First-principles data

AgAlSeS (110) surface [Cc] | DFT-r2SCAN | surface energy 0.44 J/m²
AlSiS3 [P-1] | HSE06+D3 | volume 21.2 Å³ per atom